Computed values

AsKLaRbSe$_{4}$ (P2/m); r²SCAN; mean distance d$_{avg}$ of the 6 nearest atoms from the As site: 2.817 Å